Within DFT (r2SCAN), hexagonal La₃Ni₃Sn (space group P6₃/m) is found to have a dNN(Ni–Ni) of 2.43 angstrom, a La–Ni nearest-neighbor distance of 2.85 angstrom and a La–Sn nearest-neighbor distance of 3.49 angstrom.
Within r²SCAN+rVV10, monoclinic AgPb₂IBr₄ (space group C2/m) is found to have an Ag–Br nearest-neighbor distance of 2.85 angstrom, a Pb–Br nearest-neighbor distance of 2.99 angstrom and a Pb–I nearest-neighbor distance of 3.34 angstrom.